First-principles data

| Formula | Symmetry | System | Theory | Remark | Surface energy per unit area [J m-2] |
|---|---|---|---|---|---|
| orthorhombic Mg2Rh3Si(010) surface | Cmmm, No. 65 | t_film = 12.7 Å | optB88-vdW | doubtful: it includes the strain energy of another functional's geometry | 1.81 |
| Fe3PtNi2 | Pmma | (100) surface, 3.6 Å film | BEEF-vdW | doubtful: it includes the strain energy of another functional's geometry | 2.15 |
| ZrCuGe | P4/nmm | (001) surface, 20.0 Å film | BEEF-vdW | doubtful: it includes the strain energy of another functional's geometry | 1.93 |
| monoclinic W5Ag2(110) surface | C2/m, No. 12 | t_film = 13.1 Å | PET-MAD-S 1.6 (machine-learned potential) | - | 2.83 |
| Pd2CuIn | I4/mmm | (100) surface, 4.1 Å film | r2SCAN+SOC | - | 1.43 |
| BaPd8P2 | C2/m | (001) surface, 22.5 Å film | DFT-r2SCAN | - | 1.22 |
| Au6Cu7 | R-3m | (10-11) surface, 8.4 Å film | DFT (LDA) | doubtful: it includes the strain energy of another functional's geometry | 1.81 |
| monoclinic CuInGa3(100) surface | P21/m, No. 11 | t_film = 11.9 Å | DFT-HSE06 | doubtful: it includes the strain energy of another functional's geometry | 0.63 |